Formula  Case  Functional  Remark  Lower estimate of log10 of the relative uptake rate, Cu(111) vs. AlN, at T = 150 °C  Lower estimate of log10 of the relative uptake rate, Cu(111) vs. AlN, at T = 250 °C  Lower estimate of log10 of the relative uptake rate, Cu(111) vs. AlN, at T = 350 °C  Upper estimate of log10 of the uptake rate on Cu(111) relative to AlN at 150 °C  Upper estimate of log10 of the uptake rate on Cu(111) relative to AlN at 250 °C  Upper estimate of log10 of the uptake rate on Cu(111) relative to AlN at 350 °C
bare Cu(111) versus AlN(0001), with NH2 on three in four of the top Al atoms and NH3 on the rest  initial uptake of HfCl4 after the inhibitor acetylacetone (enol) (100 Pa; a layer with a one-molecule gap in each cell wherever it stays), precursor at 10 Pa  transition-state theory on optB88-vdW//r2SCAN+rVV10 (no better than guessing on published processes)  r2SCAN+rVV10 missed its lab check on sticking probabilities; first steps on ideal surfaces, not a film's selectivity; the limits are for a further step that takes 1 s or no time; this approach missed its lab check on selectivity; uptake on Cu(111) may be too high  -8.0  -9.3  -9.6  0.0  0.3  0.9